crystal & symmetry & case & method & result \\
\hline
fluorite-type lanthanum dihydride & Fm$\bar{3}$m, cubic & (1 1 0) facet, film thickness 9.9 Å & DFT-PBE & electronic density of states near the Fermi level (within about 0.2 eV) 0.325 states/eV per atom \\
Janus SnSSe & P3m1, trigonal & freestanding sheet, 1L & DFT (LDA) & cleavage energy E$_{cl}$ 0.20 J/m^2 \\